Computed values

La2MgP2, film, in (100) orientation,, approximately 12 Å thick, indexed in the ordered unit cell, with Y on the outermost La sites by r2SCAN meta-GGA -> calculated band gap 0.00 eV
Br2HLa (P63/mmc, No. 194), two-dimensional structure, 1 ML by EV93 -> calculated band gap 3.89 eV